Calculated properties

MACE-MPA-0 (machine-learned potential) gives a neutral Y vacancy (site 3 of 3) in Y6ScAlN8 (R-3m) (48-atom cell, from the pure elements) a formation energy of 6.33 eV.